Simulation summary

crystal; space group; system; method; result
Al5 N3 O3; Pmm2, no. 25; P_O center (2-fold site), on 1 of 12 sublattice sites; PBEsol; substitution energy 5.87 eV
stannite Cu2CdGeTe4; -; Re_Cu center, on 1 of 8 sublattice sites; HSE06; "calculated widest gap near the Fermi level 0.296 eV; calculated gap between filled and empty levels 0.000 eV"
Mg3RhAg2 intermetallic; P-3m1, no. 164; -; PBEsol; "density of states within about 0.4 eV of the Fermi level 0.330 states/eV per atom; shear modulus (Hill average) 38.34 GPa; Young's modulus (Hill average) 100.5 GPa; elastic constant C11 157.9 GPa; elastic constant C12 61.21 GPa; elastic constant C13 48.98 GPa"
Pd6Ga6AlCd2; R-3; -; optPBE-vdW; energy of formation -0.46 eV per atom